When Ag_6 cluster on the clean Ta-terminated θ-TaN(0001) surface (lowest form found, unreacted with the surface) is calculated with RPBE (remark: the same calculation in r2SCAN+rVV10 missed its lab check), the energy gain per atom on clustering of isolated adatoms (positive if clustering is favorable) is -0.07 eV, the energy to remove one atom from the cluster as an isolated adatom is -0.13 eV, the energy per metal atom referenced to the bulk phase of the metal is -0.50 eV, the E_b/n relative to isolated gas-phase atoms (positive = bound) is 2.52 eV, the reaction energy for dissociation into adsorbed fragments of 4 and 2 atoms is -0.16 eV and the reaction energy for dissociation into adsorbed fragments of 3 and 3 atoms is -0.18 eV.
We ran HSE06+D3(BJ)//r²SCAN+rVV10 on Mg_4 cluster on monolayer WSe₂ (lowest form found, unreacted with the surface) (remark: the same calculation in r2SCAN+rVV10 missed its lab check; the program warned about an electronic state) and found that its energy gain per atom on clustering of isolated adatoms (positive if clustering is favorable) is 0.35 eV.
When a 3-atom Au cluster on monolayer MoS2 (lowest form found, unreacted with the surface) is calculated with DFT (PBEsol) (remark: the same calculation in r2SCAN+rVV10 missed its lab check), the energy gain per atom on clustering of isolated adatoms (positive if clustering is favorable) is 1.11 eV, the energy to remove one atom from the cluster as an isolated adatom is 1.28 eV, the energy per metal atom referenced to the bulk phase of the metal is 1.63 eV and the E_b/n relative to isolated gas-phase atoms (positive = bound) is 2.10 eV.
We ran r²SCAN+rVV10 on the clean TiN(100) surface with an adsorbed Fe_2 cluster (lowest form found, unreacted with the surface) (remark: this method missed its lab check) and found that its energy gain per atom on clustering of isolated adatoms (positive if clustering is favorable) is 0.29 eV, its energy to remove one atom from the cluster as an isolated adatom is 0.58 eV, its energy per metal atom referenced to the bulk phase of the metal is 2.01 eV and its E_b/n relative to isolated gas-phase atoms (positive = bound) is 2.88 eV.
When 4-atom Rh nucleus on a Mo(110) substrate (lowest form found, unreacted with the surface) is calculated with DFT (PBEsol) (remark: the same calculation in r2SCAN+rVV10 missed its lab check), the energy gain per atom on clustering of isolated adatoms (positive if clustering is favorable) is 0.17 eV, the energy to remove one atom from the cluster as an isolated adatom is 0.31 eV, the energy per metal atom referenced to the bulk phase of the metal is -0.28 eV, the E_b/n relative to isolated gas-phase atoms (positive = bound) is 6.96 eV and the reaction energy for dissociation into adsorbed fragments of 2 and 2 atoms is 0.46 eV.
When a 4-atom Au cluster on monolayer 1T-HfS2 (lowest form found, unreacted with the surface) is calculated with DFT (PBEsol) (remark: the same calculation in r2SCAN+rVV10 missed its lab check; rests on an intact structure that is metastable against reacting with the surface), the energy gain per atom on clustering of isolated adatoms (positive if clustering is favorable) is 0.58 eV and the energy to remove one atom from the cluster as an isolated adatom is 0.75 eV.
We ran RPBE on a 2-atom Pd cluster on Co(0001) (lowest form found, unreacted with the surface) (remark: the same calculation in r2SCAN+rVV10 missed its lab check) and found that its energy gain per atom on clustering of isolated adatoms (positive if clustering is favorable) is 0.10 eV, its energy to remove one atom from the cluster as an isolated adatom is 0.20 eV and its E_b/n relative to isolated gas-phase atoms (positive = bound) is 2.94 eV.
We ran DFT (PBEsol) on 3-atom Au nucleus on a Ru(0001) substrate (lowest form found, unreacted with the surface) (remark: the same calculation in r2SCAN+rVV10 missed its lab check) and found that its energy gain per atom on clustering of isolated adatoms (positive if clustering is favorable) is 0.12 eV, its energy to remove one atom from the cluster as an isolated adatom is 0.24 eV, its energy per metal atom referenced to the bulk phase of the metal is -0.07 eV and its E_b/n relative to isolated gas-phase atoms (positive = bound) is 3.80 eV.
When Ni_2 on Si(111) terminated with 1 ML CH₃, counted as one CH₃ per top Si atom (lowest form found, unreacted with the surface) is calculated with r²SCAN+rVV10 (remark: this method missed its lab check; an atom lies within the surface; may include a change of the surface itself; includes the cost of raising sunken adatoms to the surface), the energy gain per atom on clustering of isolated adatoms (positive if clustering is favorable) is -0.74 eV and the energy to remove one atom from the cluster as an isolated adatom is -1.49 eV.
We ran DFT (PBEsol) on Ir_n (n = 2) on an α-cristobalite SiO₂(101) slab carrying 4.9 surface Si-CH₃ units per nm² (lowest form found, unreacted with the surface) (remark: the same calculation in r2SCAN+rVV10 missed its lab check; rests on an intact structure that is metastable against reacting with the surface) and found that its energy gain per atom on clustering of isolated adatoms (positive if clustering is favorable) is 2.62 eV, its energy to remove one atom from the cluster as an isolated adatom is 5.23 eV, its energy per metal atom referenced to the bulk phase of the metal is 5.22 eV and its E_b/n relative to isolated gas-phase atoms (positive = bound) is 3.16 eV.
When Al_6 on clean Ge(100)-p(2×2) with buckled dimers (lowest form found, unreacted with the surface) is calculated with r²SCAN+rVV10 (remark: this method missed its lab check; may include a change of the surface itself; a larger cell may hold a lower, longer shape; the flat form isn't level), the energy gain per atom on clustering of isolated adatoms (positive if clustering is favorable) is 0.47 eV, the energy per metal atom referenced to the bulk phase of the metal is 0.27 eV, the E_b/n relative to isolated gas-phase atoms (positive = bound) is 3.47 eV, the reaction energy for dissociation into adsorbed fragments of 4 and 2 atoms is -0.36 eV and the reaction energy for dissociation into adsorbed fragments of 3 and 3 atoms is -0.69 eV.
We ran r²SCAN+rVV10 on a supported cluster of 4 rhodium atoms on bare β-Si₃N₄(0001) (lowest form found, unreacted with the surface) (remark: this method missed its lab check; the surface is metastable, as it has a lower form) and found that its energy gain per atom on clustering of isolated adatoms (positive if clustering is favorable) is 0.10 eV, its energy per metal atom referenced to the bulk phase of the metal is 0.64 eV, its E_b/n relative to isolated gas-phase atoms (positive = bound) is 5.14 eV and its reaction energy for dissociation into adsorbed fragments of 2 and 2 atoms is -0.11 eV.
We ran rev-vdW-DF2 on a 6-atom Ag nanocluster on the hydroxylated α-Al₂O₃(0001) surface carrying 15.3 bridging OH per nm² (lowest form found, unreacted with the surface) (remark: the same calculation in r2SCAN+rVV10 missed its lab check; the flat form isn't level) and found that its energy gain per atom on clustering of isolated adatoms (positive if clustering is favorable) is 1.21 eV, its energy to remove one atom from the cluster as an isolated adatom is 1.93 eV, its energy per metal atom referenced to the bulk phase of the metal is 1.08 eV, its E_b/n relative to isolated gas-phase atoms (positive = bound) is 1.69 eV, its reaction energy for dissociation into adsorbed fragments of 4 and 2 atoms is 1.39 eV and its reaction energy for dissociation into adsorbed fragments of 3 and 3 atoms is 2.40 eV.
We ran RPBE on 5-atom Au nucleus on a Rh(111) substrate (lowest form found, unreacted with the surface) (remark: the same calculation in r2SCAN+rVV10 missed its lab check; a larger cell may hold a lower, longer shape) and found that its energy gain per atom on clustering of isolated adatoms (positive if clustering is favorable) is 0.10 eV, its energy to remove one atom from the cluster as an isolated adatom is 0.23 eV, its energy per metal atom referenced to the bulk phase of the metal is -0.09 eV, its E_b/n relative to isolated gas-phase atoms (positive = bound) is 2.55 eV and its reaction energy for dissociation into adsorbed fragments of 3 and 2 atoms is 0.18 eV.
We ran r²SCAN+rVV10 on the clean TiC(100) surface with an adsorbed Ti_2 cluster (lowest form found, unreacted with the surface) (remark: this method missed its lab check) and found that its energy gain per atom on clustering of isolated adatoms (positive if clustering is favorable) is 0.12 eV, its energy to remove one atom from the cluster as an isolated adatom is 0.23 eV, its energy per metal atom referenced to the bulk phase of the metal is 0.97 eV and its E_b/n relative to isolated gas-phase atoms (positive = bound) is 3.90 eV.
We ran r²SCAN+rVV10 on Ni_2 cluster on monolayer WS₂ (lowest form found, unreacted with the surface) (remark: this method missed its lab check) and found that its energy gain per atom on clustering of isolated adatoms (positive if clustering is favorable) is 0.04 eV, its energy to remove one atom from the cluster as an isolated adatom is 0.09 eV, its energy per metal atom referenced to the bulk phase of the metal is 1.81 eV and its E_b/n relative to isolated gas-phase atoms (positive = bound) is 3.03 eV.